Simulation summary

P-type conduction in zincblende Ge0.5Si0.5 was studied in HSE06+SOC, where its Seebeck coefficient at 600 K (doping 1e+18 per cm³) equals 548 μV/K, its Seebeck coefficient at 600 K (doping 1e+19 per cm³) equals 353 μV/K, its Seebeck coefficient at 600 K (doping 1e+20 per cm³) equals 180 μV/K and its Seebeck coefficient at 600 K (doping 1e+21 per cm³) equals 62 μV/K. Holes in Sr3Al3Ge2SbO14 (space group P321) was studied in HSE06+SOC (remark: The holes are so heavy that they may hop rather than move in bands, which the calculation assumes), where its Seebeck coefficient at 600 K (doping 1e+18 per cm³) equals 814 μV/K, its Seebeck coefficient at 600 K (doping 1e+19 per cm³) equals 615 μV/K, its Seebeck coefficient at 600 K (doping 1e+20 per cm³) equals 417 μV/K and its Seebeck coefficient at 600 K (doping 1e+21 per cm³) equals 220 μV/K. P-type conduction in thorianite (ThO2) was studied in HSE06+SOC, where its Seebeck coefficient at 600 K (doping 1e+18 per cm³) equals 846 μV/K, its Seebeck coefficient at 600 K (doping 1e+19 per cm³) equals 648 μV/K, its Seebeck coefficient at 600 K (doping 1e+20 per cm³) equals 450 μV/K and its Seebeck coefficient at 600 K (doping 1e+21 per cm³) equals 256 μV/K. Electron transport in AuNa3O2 (space group P4_2/mnm) was studied in r²SCAN+SOC, where its Seebeck coefficient at 600 K (doping 1e+18 per cm³) equals -649 μV/K, its Seebeck coefficient at 600 K (doping 1e+19 per cm³) equals -452 μV/K, its Seebeck coefficient at 600 K (doping 1e+20 per cm³) equals -262 μV/K and its Seebeck coefficient at 600 K (doping 1e+21 per cm³) equals -115 μV/K. Electron transport in TiP2 (space group Pnma) was studied in r²SCAN+SOC (remark: The undoped crystal's own electrons and holes change the coefficient by 10 μV/K or more up to 10²¹ per cm³ at 300 K, up to 10²¹ at 600 K and up to 10²¹ at 900 K, and the second set's often at heavier doping and lower temperature too. Those values hang on the overlap, and on giving electrons and holes the same relaxation time. r2SCAN can close a real gap. HSE06 gives these bands no gap), where its Seebeck coefficient at 600 K (doping 1e+18 per cm³) equals -20 μV/K, its Seebeck coefficient at 600 K (doping 1e+19 per cm³) equals -20 μV/K, its Seebeck coefficient at 600 K (doping 1e+20 per cm³) equals -21 μV/K and its Seebeck coefficient at 600 K (doping 1e+21 per cm³) equals -34 μV/K. Within r²SCAN+SOC, p-type conduction in PtLa2CaO6 (space group P2_1/c) (remark: The holes are so heavy that they may hop rather than move in bands, which the calculation assumes) is found to have a Seebeck coefficient at 600 K (doping 1e+18 per cm³) of 796 μV/K, a Seebeck coefficient at 600 K (doping 1e+19 per cm³) of 598 μV/K, a Seebeck coefficient at 600 K (doping 1e+20 per cm³) of 400 μV/K and a Seebeck coefficient at 600 K (doping 1e+21 per cm³) of 204 μV/K. P-type conduction in gamma-SeO2 (space group Pmc2_1) was studied in r²SCAN+SOC, where its Seebeck coefficient at 600 K (doping 1e+18 per cm³) equals 789 μV/K, its Seebeck coefficient at 600 K (doping 1e+19 per cm³) equals 590 μV/K, its Seebeck coefficient at 600 K (doping 1e+20 per cm³) equals 393 μV/K and its Seebeck coefficient at 600 K (doping 1e+21 per cm³) equals 204 μV/K. Within r²SCAN+SOC, p-type conduction in La2OC2N4 (space group C2/c) is found to have a Seebeck coefficient at 600 K (doping 1e+18 per cm³) of 771 μV/K, a Seebeck coefficient at 600 K (doping 1e+19 per cm³) of 573 μV/K, a Seebeck coefficient at 600 K (doping 1e+20 per cm³) of 375 μV/K and a Seebeck coefficient at 600 K (doping 1e+21 per cm³) of 182 μV/K.